According to LDA, the (001) surface of MgO (Fm-3m) (10.4 Å film) has an electron affinity of 1.74 eV. When MgO (Fm-3m) is measured, the electron affinity is 1 eV.